DFT results

Compound	Case	Functional	Remark	Ir 4f7/2 core-level binding energy (CLBE, Fermi-level reference, aligned to one measured peak) [eV]	Ir 4f7/2 CLS relative to the substrate component [eV]	Ir 4f7/2 core-level shift excluding final-state screening, relative to the same line of the substrate [eV]	Final-state contribution to the Ir 4f7/2 core-level shift relative to the substrate peak [eV]
pristine iridium (111) substrate	surface Ir atom (bonded to 9 Ir, and to C and Co of the adsorbate; 0.3 Å above the adsorbate-free surface's top heavy atom; one of 2 alike) beside reacted dicobalt hexacarbonyl tert-butylacetylene (split into C10H9Co2O4 (on Ir), 2 × CO (on Ir) and H (on Ir)), surface coverage 0.63 nm⁻²	r²SCAN ΔSCF on r²SCAN+rVV10 geometries	its lab check passed, but had no case like this; other products may be lower	61.07	0.26	-0.05	0.31